Simulation summary

InAlBP3 in P3m1, on the lattice of InAlBAs3 / MS0 / theoretical band gap: 0.63 eV
GeS2 in I4/mcm / DFT (LDA) / theoretical band gap: 0.00 eV [observed: GeS2 (phase not stated): band gap 3.4 eV]
BaLa₂Zn₂ in No. 65 / PET-OMat-S (machine-learned potential) / volume: 33.7 Å³/atom
CaNi2AgZn2 in P-3m1, on the lattice of CaAu2AgZn2 / DFT-PBEsol / lowest optical phonon at the zone centre (negative if imaginary): 56.24 cm⁻¹
SrPdAg in P-6m2 / DFT (LDA) / density of states within about 0.2 eV of the Fermi level: 0.323 states/eV per atom / mean Fermi velocity: 8.068 10⁵ m/s
ordered Sc₀.₂₅Al₀.₇₅N in No. 156, +1% biaxial strain in the (0001) plane, other dimensions held / DD-RSH-CAM / theoretical smallest direct gap: 5.075 eV
CuAt in No. 216 / PET-MAD-S 1.6 (machine-learned potential) / volume: 29.8 Å³/atom
Mo₃Al₂Si₄ in No. 5 / DFT-r2SCAN / formation energy: -0.44 eV/atom
barium orthothiosilicate in No. 40, on the lattice of Sr2SiS4 / DFT-PBEsol (remark: without LO-TO splitting) / highest zone-center phonon: 534 cm-1
orthorhombic BaSi2 in Pnma, +0.8% biaxial strain in the (010) plane / PBEsol0 / theoretical band gap: 2.00 eV [observed: unstrained BaSi2 (orthorhombic BaSi2 type, Pnma): band gap 1.3 eV (300 K, indirect)]
LiCuGa₂Se₄ in No. 121 / BEEF-vdW / volume: 23.5 Å³/atom
Ti₂AlC MAX phase / r2SCAN+SOC / density of states within about 0.2 eV of the Fermi level: 0.320 states/eV per atom